SrCa2As2 (space group P-3m1), on the lattice of SrCa2P2
functional: HSE06 hybrid DFT
calculated smallest direct gap: 2.639 eV

rhombohedral As$_2$Ga$_2$In$_5$P$_5$ (space group R3m, No. 160), ε$_{biax}$ = -1.5% in the (0001) plane
functional: r2SCAN meta-GGA
calculated smallest direct gap: 0.565 eV

orthorhombic Ca$_5$Se$_4$Te (space group Immm, No. 71)
functional: HSEsol
calculated smallest direct gap: 2.716 eV

orthorhombic CdSTe$_2$Zn$_2$ (space group C222, No. 21)
functional: HISS
calculated smallest direct gap: 1.231 eV

orthorhombic AlO$_4$Ta (space group Cmmm, No. 65)
functional: DFT-LDA
calculated smallest direct gap: 1.744 eV

rhombohedral Cl$_6$Li$_2$RbY (space group R$\bar{3}$, No. 148), under 2 GPa pressure
functional: HSE06 hybrid DFT
calculated smallest direct gap: 6.871 eV

tetragonal CdGeN$_2$ (space group I$\bar{4}$2d, No. 122)
functional: revM11
calculated smallest direct gap: 7.559 eV

ZnGeP2 (space group P-4m2), +2% biaxial strain in the (001) plane
functional: r2SCAN meta-GGA
calculated smallest direct gap: 0.477 eV
experiment: unstrained ZnGeP2 (chalcopyrite, I-42d): smallest direct gap 2.37 eV (298 K)

tetragonal Ca$_4$GeS$_5$ (space group I4, No. 79)
functional: HSE06 hybrid DFT
calculated smallest direct gap: 3.052 eV
harmonic mean of the directional hole effective masses: 0.577 mₑ

hexagonal delafossite CuO$_2$Y, uniaxial strain ∥ [0001]: -1.6%
functional: PBEsol+U
calculated smallest direct gap: 3.440 eV

trigonal AlHSnSr (space group P3m1, No. 156)
functional: HSE06 hybrid DFT
calculated smallest direct gap: 1.716 eV
harmonic mean of the directional hole effective masses: 0.191 mₑ

tetragonal Se$_3$Sr$_4$Te (space group P4/mmm, No. 123)
functional: evGW0@PBEsol
calculated smallest direct gap: 3.373 eV

monoclinic AsBe$_2$P$_3$Sn$_2$ (space group C2, No. 5), ε$_{biax}$ = -1.2% in the (001) plane
functional: HSE06 hybrid DFT
calculated smallest direct gap: 1.614 eV

B3GaN4 (space group P3m1)
functional: DFT (PBEsol)
calculated smallest direct gap: 2.936 eV

trigonal HgMgSe$_4$Zn$_2$ (space group P3m1, No. 156)
functional: ωB97X
calculated smallest direct gap: 5.545 eV

ordered MgS₀.₂Se₀.₂Te₀.₆ (space group R3m), -0.8% strain applied along the [0001] axis
functional: HSE06 hybrid DFT
calculated smallest direct gap: 2.564 eV

Ga6Se5S (space group P3m1), at 1.5 GPa
functional: evGW@r²SCAN
calculated smallest direct gap: 2.368 eV

tetragonal AlNbO$_6$Sr$_2$ (space group I4/m, No. 87)
functional: HSE06 hybrid DFT
calculated smallest direct gap: 4.570 eV

trigonal Mg$_5$O$_6$Zn (space group P$\bar{3}$m1, No. 164), ε$_{biax}$ = +2.25% in the (0001) plane
functional: HSE06 hybrid DFT
calculated smallest direct gap: 5.153 eV

tetragonal LuNbO$_4$ (space group P4/nbm, No. 125)
functional: AK13
calculated smallest direct gap: 3.933 eV

InGaSe2 (space group P3m1), +1.5% shear strain between [11-20] and [0001]
functional: HSE06+D3
calculated smallest direct gap: 1.351 eV
strain energy: 0.106 meV atom⁻¹
τ$_{shear}$: 0.083 GPa

rock salt CdS (space group Fm$\bar{3}$m, No. 225), uniaxial strain ∥ [111]: -0.5%
functional: PBEsol+D3(BJ)
remark: doubtful: the gap is so narrow that the bands may be crossed or inverted
calculated smallest direct gap: 2.085 eV
experiment: unstrained CdS (P63mc): band gap 2.4 eV (295 K)

monoclinic Al$_7$AsInN$_5$P$_2$ (space group Pm, No. 6), uniaxial strain ∥ [010]: +1%
functional: HSE06 hybrid DFT
calculated smallest direct gap: 0.501 eV

tetragonal AgAlGa$_4$S$_8$ (space group P$\bar{4}$2m, No. 111), fixed AgGa$_4$AlSe$_8$ cell
functional: HSE06 hybrid DFT
calculated smallest direct gap: 2.153 eV

tetragonal CaO$_2$SSn (space group P4mm, No. 99)
functional: LAK
calculated smallest direct gap: 1.625 eV

trigonal Cd$_3$MgSTe$_3$ (space group P3m1, No. 156)
functional: HSE06 hybrid DFT
calculated smallest direct gap: 1.630 eV
harmonic mean of the directional hole effective masses: 0.314 mₑ

tetragonal Ga$_2$GeMgN$_4$ (space group I$\bar{4}$2m, No. 121)
functional: HSE06 hybrid DFT
calculated smallest direct gap: 3.440 eV

tetragonal Ge$_2$Si$_3$Sn (space group I$\bar{4}$m2, No. 119), uniaxial strain ∥ [001]: -2.4%
functional: revM06
calculated smallest direct gap: 1.777 eV

orthorhombic Hg$_2$MgTe$_4$Zn (space group Pmm2, No. 25)
functional: GW (G0W0 from r²SCAN)
calculated smallest direct gap: 1.201 eV

monoclinic BaO$_3$S (space group P2$_1$/m, No. 11), fixed BaSeO$_3$ cell
functional: DFT (PBEsol)
calculated smallest direct gap: 4.342 eV

marcasite-type FeSe$_2$ (space group Pnnm, No. 58)
functional: TM
calculated smallest direct gap: 1.170 eV

rhombohedral Mg$_2$STe (space group R3m, No. 160), strained +3% in shear between [1$\bar{1}$00] and [0001]
functional: r2SCAN meta-GGA
calculated smallest direct gap: 2.065 eV